Computed values

An interstitial H atom complexed with a Sn-on-Ga substitution in GaN (q = +1, S = 1/2, approximate Cs symmetry) was studied in r2SCAN on HSE06 geometries (remark: this charge is never the stable one), where its total net spin on gallium atoms equals 0.05 electrons, its total net spin on hydrogen atoms equals 0.06 electrons, its total net spin on nitrogen atoms equals 0.51 electrons and its total net spin on tin atoms equals 0.39 electrons.